Relaxed structures from a DFT study of the reaction O-SiHCl2* + N2O → O-SiCl2(OH)* + N2 (oxidant's insertion; following O-H* + SiHCl3 → O-SiHCl2* + HCl; the grafted Si is bonded to one O of the surface) on α-cristobalite SiO2(101) with 4.9 single silanols per nm²

They can include metastable forms, forms that only their symmetry keeps from distorting, and reference structures, such as a clean host or a free molecule. Many lattices were held, and may come from another functional. Learned potentials proposed many of the starting structures, and made any amorphous part.

A slab (2 Cl, 16 H, 65 O and 33 Si atoms), relaxed in r2SCAN+rVV10 with the first 40 atoms held:
116
Lattice="12.8567 0 0 -2.0524 12.6918 0 0 0 27.5" pbc="T T F"
H 7.08 2.814 6
H 3.353 5.987 6
H -0.375 9.16 6
H 8.755 12.333 6
H 1.73 0.184 6.474
H 10.859 3.357 6.474
H 7.132 6.53 6.474
H 3.405 9.703 6.474
O 5.86 1.102 7.332
O 2.133 4.275 7.332
O 11.262 7.448 7.332
O 7.535 10.621 7.332
Si 6.589 2.542 7.355
Si 2.862 5.715 7.355
Si -0.866 8.888 7.355
Si 8.264 12.061 7.355
Si 2.254 0.294 7.843
O 9.266 0.518 7.774
Si 11.383 3.467 7.843
O 5.539 3.691 7.774
Si 7.656 6.64 7.843
O 1.812 6.864 7.774
Si 3.929 9.813 7.843
O 10.942 10.037 7.774
O 0 2.816 7.898
O 9.129 5.989 7.898
O 5.402 9.162 7.898
O 1.675 12.335 7.898
Si 5.232 0.017 8.345
O 2.383 1.84 8.29
Si 1.505 3.19 8.345
O 11.512 5.013 8.29
Si 10.634 6.363 8.345
O 7.785 8.186 8.29
Si 6.907 9.536 8.345
O 4.058 11.358 8.29
O 7.806 2.577 8.414
O 4.078 5.75 8.414
O 0.351 8.923 8.414
O 9.48 12.096 8.414
Si 9.108 1.72 8.85
Si 10.778 11.239 8.849
O 10.409 2.677 8.865
Si 5.377 4.89 8.851
O 6.678 5.848 8.867
Si 1.65 8.067 8.853
O 2.955 9.02 8.869
O -0.771 12.19 8.867
O 5.265 0.642 9.833
O 1.551 3.845 9.817
O 10.644 7.003 9.828
O 6.917 10.156 9.835
O 8.94 1.134 10.346
O 5.173 4.287 10.336
O 10.557 10.668 10.341
O 1.445 7.513 10.359
O 0.141 2.142 11.211
Si 4.628 0.394 11.289
Si 0.894 3.574 11.259
O 9.202 5.366 11.28
Si 10 6.774 11.29
O 5.486 8.522 11.325
Si 6.296 9.924 11.304
O 1.809 11.66 11.286
O 3.597 1.586 11.631
O -0.144 4.759 11.604
O 5.286 11.147 11.638
O 9.005 7.992 11.651
Si 9.462 1.374 11.862
Si 5.69 4.486 11.859
Si 1.942 7.667 11.892
Si -1.756 10.859 11.853
O -0.289 10.199 11.988
O 10.927 0.744 12.102
O 7.158 3.85 12.059
O 3.417 7.041 12.078
O 9.578 2.941 12.216
O 5.817 6.055 12.213
O -1.594 12.421 12.241
O 5.804 0.435 12.402
Si 12.477 1.106 12.351
O 2.057 3.599 12.385
Si 8.682 4.281 12.372
O 11.187 6.764 12.389
Si 4.961 7.407 12.383
O 2.068 9.22 12.351
O 7.473 9.96 12.405
Si 1.226 10.602 12.365
Si 5.1 12.308 12.742
O 8.414 0.61 12.833
Si 3.37 2.732 12.757
O 4.649 3.717 12.835
Si -0.37 5.879 12.756
O 0.911 6.868 12.846
Si 8.803 9.121 12.805
O 10.082 10.11 12.851
O -0.161 1.801 13.812
O 1.361 11.34 13.815
O 8.777 4.881 13.872
O 5.234 7.92 13.901
H 0.747 1.777 14.149
O 3.009 2.032 14.185
H 9.648 5.129 14.206
O -0.692 5.155 14.176
O 4.9 11.601 14.185
H -0.449 4.225 14.261
O 8.645 8.483 14.28
H 3.433 1.187 14.376
H 4.562 8.429 14.367
H 7.798 8.071 14.482
H 1.582 10.788 14.573
Si 4.795 11.327 15.741
Cl 3.432 9.792 16.001
Cl 6.55 10.68 16.503
O 4.247 12.653 16.477
H 6.355 0.029 17.433
